Simulation summary

Compound; Space group; Case; Theory; Result
orthorhombic Ga8Ag3Y3; Immm, No. 71; -; r2SCAN; magnetic moment per atom 0.00 μB/atom
orthorhombic GaPt3BaLi; Amm2, No. 38; -; r2SCAN; magnetic moment per atom 0.00 μB/atom
Mg5SeS4; R-3m; -; r²SCAN+rVV10; heat of formation -1.65 eV/atom
orthorhombic Al3Cu2Ti4B10; Cmmm, No. 65; spin-restricted; r2SCAN; heat of formation -0.72 eV/atom